compound & space group & case & theory & remark & result \\
\hline
one Cu atom in Nb(110) (substitutional site, top surface layer) & - & - & rev-vdW-DF2 & - & Cu z-coordinate relative to the top atoms of the clean slab (positive towards vacuum) -0.13 Å; Cu displacement from the ideal lattice site 0.13 Å; d$_{min}$(Cu–Nb) 2.67 Å; net charge on copper (Bader partitioning) -0.67 e; maximum displacement of the host atoms 0.09 Å \\
zinc-blende Si$_{0.5}$Ge$_{0.5}$ & - & V$_{\mathrm{Ge}}$, alloy with ordered site occupancy, spin-only moment 1 μ_B at charge state -1, 2 μ_B at charge state -2 & HISS & the same atoms are lower as another defect; the spin is unsure; a lower electronic state was found; such barriers missed their lab check, and real ones can be far lower & classical electron trapping barrier from configuration-coordinate potential energy curves, defect charge -1 before capture 0.01 eV; Marcus barrier for electron capture in charge state -1 0.01 eV; nonradiative hole capture barrier in the Marcus approximation, charge state -2 before capture 0.74 eV \\
e + CH$_{2}$FI → F + CH$_{2}$I+ + 2e (dissociative ionization, gas phase) & - & - & ωB97M-V//ωB97X-D3(BJ) & - & reaction threshold energy from thermochemistry at 0 K 12.99 eV \\
tetragonal (P42/nmc) Hf$_{0.5}$Zr$_{0.5}$O$_{2}$ doped with Al on 6.25% of the cation sites, with compensating vacancies on 1.56% and uncompensated vacancies on 3.12% of the O sites & - & relaxed lattice parameters and positions (zero stress), one Hf$_{15}$Zr$_{15}$Al$_{2}$O$_{61}$ SQS, no configurational averaging & r2SCAN+rVV10 & this method missed its lab check & energy difference from the polar Pca2_1 phase, E − E(Pca2_1) 19.2 meV per formula unit \\
amorphous InGaZnO_x (In/Ga/Zn molar ratio 1/1/2) & - & O atom (bonded to 1 In, 1 Ga and 1 Zn; 3.53 Å from the defect) at an O vacancy (charge 0; the missing O was bonded to 2 In and 2 Zn; nearest metals Zn at 1.7 Å, In at 1.8 Å, In at 2.5 Å, Zn at 2.6 Å and Zn at 3.5 Å) & LAK on r2SCAN geometries & such values missed their lab check; a learned potential made the glass & NQCC C_Q for ¹⁷O 4.72 MHz \\
Si4O5N2 on Si(001) & - & Si dangling bond (backed by three Si, a model of the Pb1 centre) with added SH near the interface, 1.1 Å into the Si from interface 2 & HISS & one site in one model; one charge is only metastable; a lower structure may be missing; the passivant also bonds to other atoms; the same calculation in HSE06 missed its lab check & trap energy E$_{T}$ − E$_{V}$ for the +2/+1 transition, referenced to the Si valence band -0.23 eV \\
Mo/a-Al$_{2}$O$_{3}$/Mo junction with (110)-oriented electrodes & - & Mo atom (bonded to 2 O at 2.11 to 2.19 Å and 7 Mo at 2.68 to 3.18 Å; in the electrode's outer plane) in a stack & PBEsol ΔSCF on r2SCAN geometries & atoms' shifts narrowly missed their lab check; one small model of the interface; the stack has a lower, rebuilt form & BE(Mo 3d5/2) from the Fermi level after calibration against a single measured line 228.29 eV; Mo 3d BE shift vs. the electrode-interior average 0.16 eV; initial-state Mo 3d binding-energy shift with respect to the average line position in the electrode interior 0.31 eV; final-state (screening) contribution to the Mo 3d binding-energy shift, referenced to the electrode-interior average -0.15 eV \\
amorphous InGaZnO_x (In/Ga/Zn molar ratio 10/1/1) & - & In atom (with a share of the trapped electrons; neighbours O at 2.16, 2.17, 2.35 and 2.48 Å; nearest metal Zn at 2.57 Å; 2.58 Å from the defect) at interstitial H (charge -1; as a hydroxyl; nearest metals In at 2.6 Å, Ga at 2.6 Å, Ga at 2.8 Å, In at 2.8 Å and In at 3.1 Å) & HSE06 on r2SCAN geometries & such values missed their lab check, which had only other elements; a learned potential made the glass; it may ionize in a larger cell; metals trap two of the electrons, and in HSE06 such forms are almost never as stable as charge +1; includes a lasting rearrangement of the glass & ¹¹⁵In nuclear quadrupole coupling constant (C_Q) -406 MHz; quadrupolar asymmetry parameter η$_{Q}$ 0.30 \\
the aqueous cleavage of the Si-O bond of Si(OH)F2-OH by H3PO4 & - & 3 further explicit waters, etchant at 1 mol/L, associative path & ωB97M-V/SMD//B3LYP-D4 & this method missed its lab check & Gibbs free energy of the product complex relative to the separated reactants at 25 °C 18.3 kJ/mol \\
Ru(0001), with a full layer of H in fcc hollows & - & N atom (in C6H16N, which has no bond to the surface; bonded to H and 3 C) of reacted NEt3 (turned into C6H16N (with H from the slab, with no bond to the surface)), coverage 0.99 per nm² & RPBE ΔSCF on r2SCAN+rVV10 geometries & its lab check passed, but had no case like this; other products may be lower; the hole is probably overscreened in this small cell; a charge-transfer final state, so the main line may lie higher & N 1s core-electron binding energy (CEBE) from E$_{F}$ on a scale anchored to one measured line 402.82 eV \\
initially clean amorphous Al$_{2}$O$_{3}$ with 2.7 O atoms per nm² each replaced by 2 F & - & reaction O(surface) + 2 HF(g) → 2 F(surface) + H2O(g), in-plane supercell area: 1.11 nm2 & RPBE//r2SCAN+rVV10 & not checked against measurements; a rebuilt layer, which a real surface needn't reach; one patch of a glass that a learned potential made; the slab may be too thin & coverage-averaged reaction energy, 0 → this coverage -2.16 eV; incremental reaction energy, averaged from 0.9 per nm² up to this coverage -2.03 eV \\
monoclinic HfO2 & P21/c & Co on Hf's site, net spin 4 μB at charge -1 and 3 μB at charge -2 & HISS & the host also self-traps holes; such values missed their lab check & vertical emission energy for recombination of a valence band hole with the defect in charge state -2 1.37 eV; vertical absorption energy for exciting a valence band electron to the defect at charge -1 3.52 eV \\